DFT results

- TiIn2C (titanium indium carbide) (space group I4/mmm, no. 139): r2SCAN meta-GGA density ρ 6.42 g/cm^3, energy relative to competing phases 150 meV per atom, crystal binding energy relative to isolated atoms 4.61 eV atom⁻¹, density of states at the Fermi energy 0.30 per eV per atom
- Li3Sb (space group Fm-3m): r2SCAN meta-GGA density ρ 3.38 g/cm^3, energy relative to competing phases 10 meV per atom, crystal binding energy relative to isolated atoms 2.55 eV atom⁻¹ [experiment: density 3.29 g/cm³ (β)]
- Na2Mn2S3 (sodium manganese sulfide) (space group C2/c, no. 15): r2SCAN meta-GGA density ρ 2.83 g/cm^3, energy relative to competing phases -22 meV per atom, crystal binding energy relative to isolated atoms 3.74 eV atom⁻¹
- Mn7Ge3 (space group I4/mmm): r2SCAN+rVV10 density ρ 7.29 g/cm^3, crystal binding energy relative to isolated atoms 3.84 eV atom⁻¹, density of states at the Fermi energy 0.452 per eV per atom